Calculated properties

We ran r²SCAN on Hg<sub>3</sub>ZnS<sub>4</sub> (P-43m, cubic) and found that its electron-phonon coupling strength calculated with r2SCAN at a hole concentration of 0.05 per atom is 0.16, its logarithmic average phonon frequency ω<sub>log</sub> at 0.05 holes per atom in r2SCAN is 6.9 meV, its r2SCAN-based critical temperature for superconductivity in anisotropic theory under p-type doping of 0.05 holes per atom is 0.0 K and its superconducting T<sub>c</sub> at 0.05 holes/atom (r2SCAN) is 0.0 K.